We ran transition-state theory on rev-vdW-DF2//r²SCAN+rVV10 on the reaction [C4H12NSi]* + Ru(cymene)(chd) → [C4H12NSi]Ru(cymene)* + chd (Ru(cymene)(chd) = (1,3-cyclohexadiene)(p-cymene)ruthenium) at a full inhibitor layer of bis(dimethylamino)dimethylsilane (bound by SiMe2(NMe2)2 + H* → SiC4H12N* + C2H7N; 0.7 per nm²) on methylated amorphous SiO2 (a model of SiOCH), with 2.8 Si-CH3 and 1.4 OH per nm² (1.45 nm² cell, gas at 10 Pa) (remark: not checked against measurements; from a constrained structure, not a true saddle; one patch of a glass that a learned potential made; the products lie above the transition state; the slab may have a lower form; the top may be a constrained point on the way into the layer; with estimated vibrations) and found that its base-10 logarithm of the per-site net rate in s⁻¹ at 150 °C, assuming no competing reactions is -25.6, its base-10 logarithm of the per-site net rate in s⁻¹ at 250 °C, assuming no competing reactions is -20.7 and its base-10 logarithm of the per-site net rate in s⁻¹ at 350 °C, assuming no competing reactions is -17.5.